First-principles data

1. zinc-blende GaAs, Mg–vacancy defect pair (Mg_Ga–V_As), charge +1, spin 1/2, about C3v symmetry, nucleus: As with 4 Ga at 2.45 to 2.46 Å, 6.03 Å from the atom with the most spin, mean of 6 alike: PBEsol on HSE06 geometries (remark: this charge is never the stable one; not fully relaxed; the isotropic part lacks core polarization; in a test radical the isotropic part was over 25% off the all-electron value) isotropic ⁷⁵As hyperfine coupling a 17.2 MHz, axial ⁷⁵As hyperfine coupling b (A∥ = a + 2b) 1.38 MHz
2. wurtzite GaN (space group No. 186), As–Mn defect pair (As_N–Mn_Ga), charge -1, spin 5/2, about C3v symmetry, nucleus: As with 3 Ga at 2.25 Å and 1 Mn at 2.35 Å, part of the defect, 2.35 Å from the atom with the most spin: PBEsol on HSE06 geometries (remark: the isotropic part lacks core polarization; in a test radical the isotropic part was over 25% off the all-electron value) isotropic ⁷⁵As hyperfine coupling a 46.3 MHz, axial ⁷⁵As hyperfine coupling b (A∥ = a + 2b) 1.86 MHz